At the DFT-r2SCAN level, Be8Al8RuSi7N24 in P1 shows a crystallographic density Dx of 3.49 g cm⁻³, a formation energy with respect to competing phases of 92 meV atom⁻¹ and an E_coh of 5.75 eV/atom. According to r²SCAN+rVV10, BaLa3Se4 in P6_3/mmc has a crystallographic density Dx of 6.08 g cm⁻³, a formation energy with respect to competing phases of 25 meV atom⁻¹, an E_coh of 5.49 eV/atom and a DOS at EF of 0.54 per eV per atom. At the DFT-r2SCAN level, AgSi2Ti2 in C2/m shows a crystallographic density Dx of 5.52 g cm⁻³, an E_coh of 4.71 eV/atom and a DOS at EF of 0.581 per eV per atom. According to DFT-r2SCAN, CaNiAl4 in Cmcm has a crystallographic density Dx of 3.28 g cm⁻³, an E_coh of 3.95 eV/atom and a DOS at EF of 0.299 per eV per atom. At the DFT-r2SCAN level, TaNb in Cmmm shows a crystallographic density Dx of 12.60 g cm⁻³, a formation energy with respect to competing phases of 9 meV atom⁻¹, an E_coh of 7.19 eV/atom and a DOS at EF of 1.34 per eV per atom. At the DFT-r2SCAN level, Hf3Pd5 in P4/mmm shows a crystallographic density Dx of 12.90 g cm⁻³, a formation energy with respect to competing phases of -6 meV atom⁻¹, an E_coh of 5.75 eV/atom and a DOS at EF of 0.44 per eV per atom. At the DFT-r2SCAN level, B2ClLaO4 in P-1 shows a crystallographic density Dx of 3.99 g cm⁻³, a formation energy with respect to competing phases of -10 meV atom⁻¹ and an E_coh of 6.55 eV/atom. According to DFT-r2SCAN, PbS2Y4 in Cmcm has a crystallographic density Dx of 5.88 g cm⁻³, a formation energy with respect to competing phases of 26 meV atom⁻¹, an E_coh of 5.16 eV/atom and a DOS at EF of 0.79 per eV per atom.